{"compound": "gas-phase ligand exchange between BBr3 and Al(CH3)2Cl to form BBr2Cl and Al(CH3)2Br", "method": "ωB97X-D3(BJ)", "B–Br interatomic distance for the bond that reacts in the first reactant [Å]": 1.89, "Mayer's bond order for the reacting boron-bromine bond in the first-listed reactant": 1.38, "q(B) (Hirshfeld, reactant 1) [e]": 0.09, "reacting Al-Cl bond distance in reactant 2 [Å]": 2.11, "Mayer bond order of the reacting Al-Cl bond in the second reactant": 1.14, "Hirshfeld charge at the Al center of the second reactant [e]": 0.58}
{"compound": "gas-phase reaction BBr(OH)2 + H2O → B(OH)3 + HBr", "method": "ωB97X-D3(BJ)", "B–Br interatomic distance for the bond that reacts in the first reactant [Å]": 1.96, "Mayer's bond order for the reacting boron-bromine bond in the first-listed reactant": 1.19, "q(B) (Hirshfeld, reactant 1) [e]": 0.26, "reacting H-O bond distance in reactant 2 [Å]": 0.96, "Mayer bond order of the reacting H-O bond in the second reactant": 1.00}
{"compound": "transition state for the gas-phase ligand-exchange reaction BBr3 + BCl3 → BBr2Cl + BBrCl2", "system": "step 1 of 2 on the singlet surface", "method": "ωB97X-D3(BJ)", "B–Br distance (bond broken in the reaction) [Å]": 2.02, "Mayer bond order of the B–Br bond broken in the reaction": 0.99, "B–Cl distance (bond broken in the reaction) [Å]": 1.87, "Mayer bond order of the B–Cl bond broken in the reaction": 0.95, "boron–chlorine distance for the bond that the reaction forms [Å]": 2.17, "boron-chlorine bond order from Mayer analysis for the bond that the reaction forms": 0.57}
{"compound": "the transition state of the gas-phase ligand exchange BBr3 + TiCl4 → BBr2Cl + TiBrCl3", "system": "singlet path, step 1 of 2", "method": "ωB97X-D3(BJ)", "B–Br distance (bond broken in the reaction) [Å]": 1.97, "Mayer bond order of the B–Br bond broken in the reaction": 1.06, "Ti–Cl distance (bond broken in the reaction) [Å]": 2.27, "Mayer bond order of the Ti–Cl bond broken in the reaction": 0.90, "boron–chlorine distance for the bond that the reaction forms [Å]": 2.37, "boron-chlorine bond order from Mayer analysis for the bond that the reaction forms": 0.38}